First-principles data

Formula, Symmetry, Case, Theory, Volume [Å³ per atom]
C₂Si₃, Cm, -, HSE06, 11.7
Y₂SeS, R3m, -, PBEsol, 21.9
Y₂ScRh₃Ni₃In₃, Imm2, "biaxial ε∥ = -0.5%, (010) plane", PET-OMAD-S (machine-learned potential), 16.5
La₂AsTe, C2/m, -, PBEsol, 30.6